r²SCAN+rVV10 gives the reaction O-H* + Zr(NMe2)4 → O-Zr(NMe2)3* + HNMe2 (Zr(NMe2)4 = tetrakis(dimethylamido)zirconium) at a full inhibitor layer of bis(dimethylamino)dimethylsilane (bound by SiMe2(NMe2)2 + H* → SiC4H12N* + C2H7N; 2.3 per nm²), less one molecule per cell, on hydroxylated m-ZrO₂(1̄11) slab carrying 4.5 bridging OH per nm² (1.33 nm² supercell) a Bader partial charge on the reacting H atom in the transition-state structure of 0.57 e, a Bader partial charge on the reacting Zr atom in the transition-state structure of 2.44 e and a Bader partial charge on the reacting N atom in the transition-state structure of -1.21 e. r²SCAN+rVV10 gives the reaction O-H* + Hf(NMe2)4 → O-Hf(NMe2)3* + HNMe2 (Hf(NMe2)4 = tetrakis(dimethylamido)hafnium) at a full inhibitor layer of ethanol (bound by EtOH + OH* → C2H5O* + H2O; 4.1 per nm²), less one molecule per cell, on amorphous TiO₂ with 4.1 OH per 100 Å² of surface (1.46 nm² supercell) (remark: one patch of a glass that a learned potential made) a Bader partial charge on the reacting H atom in the transition-state structure of 0.62 e, a Bader partial charge on the reacting Hf atom in the transition-state structure of 2.52 e and a Bader partial charge on the reacting N atom in the transition-state structure of -1.25 e. r²SCAN+rVV10 predicts that the reaction N-H* + Mo(NMe2)4 → N-Mo(NMe2)3* + HNMe2 (Mo(NMe2)4 = tetrakis(dimethylamido)molybdenum) at a full inhibitor layer of acetic acid (bound by AcOH + NH2* → C2H3O2* + NH3; 4.3 per nm²) on NH₂/NH-terminated amorphous Si₃N₄ (4.3 NH₂/nm², 4.3 NH/nm²) (1.16 nm² supercell) (remark: one patch of a glass that a learned potential made; the slab has a lower form) has a Bader partial charge on the reacting H atom in the transition-state structure of 0.51 e and a Bader partial charge on the reacting Mo atom in the transition-state structure of 1.97 e. r²SCAN+rVV10 gives the reaction O-H* + HfCpCl3 → O-HfCl3* + CpH (HfCpCl3 = trichloro(cyclopentadienyl)hafnium) on a-MoO₃ with 4.1 OH/nm² (Mo native oxide model) (1.46 nm² supercell) (remark: one patch of a glass that a learned potential made) a Bader partial charge on the reacting H atom in the transition-state structure of 0.38 e and a Bader partial charge on the reacting Hf atom in the transition-state structure of 2.48 e. r²SCAN+rVV10 predicts that the reaction O-H* + Si(nPr)(OMe)3 → O-Si(nPr)(OMe)2* + MeOH (Si(nPr)(OMe)3 = trimethoxy(propyl)silane) on amorphous Ta2O5 with 4.7 OH per nm² (1.27 nm² cell) (remark: one patch of a glass that a learned potential made; the saddle may be that of another motion; the slab has a lower form) has a Bader partial charge on the reacting H atom in the transition-state structure of 0.65 e and a Bader partial charge on the reacting Si atom in the transition-state structure of 3.21 e. r²SCAN+rVV10 predicts that the reaction O-H* + MoO2Br2 → O-MoOBr2(OH)* on TiN(111), with a full layer of O in the places of the next N, and H on one O in three (0.93 nm² cell) has a Bader partial charge on the reacting H atom in the transition-state structure of 0.66 e and a Bader partial charge on the reacting Mo atom in the transition-state structure of 2.22 e. r²SCAN+rVV10 predicts that the reaction O-H* + Hf(MeCp)2Me(OMe) → O-Hf(MeCp)2Me* + MeOH (Hf(MeCp)2Me(OMe) = methoxo(methyl)bis(methylcyclopentadienyl)hafnium) at a full inhibitor layer of butanethiol (bound by BuSH + OH* → C4H9S* + H2O; 3.3 per nm²) on amorphous HfO₂ with 6.7 OH per 100 Å² of surface (1.19 nm² supercell) (remark: a surface atom is drawn up, over an unknown barrier; an unconfirmed saddle; one patch of a glass that a learned potential made) has a Bader partial charge on the reacting H atom in the transition-state structure of 0.63 e and a Bader partial charge on the reacting Hf atom in the transition-state structure of 2.28 e. r²SCAN+rVV10 predicts that the reaction CH3* + H* → CH4(g) (recombinative desorption) at two neighbouring top atoms (Ga-CH3 and Ga-H) on GaN(0001) with co-adsorbed H on surrounding sites (fractional H surface coverage 0.75, slab supercell with 1.05 nm² surface area per side) has a q_Bader of the reacting H atom at the TS of 0.09 e and a q_Bader of the reacting C atom at the TS of -0.42 e.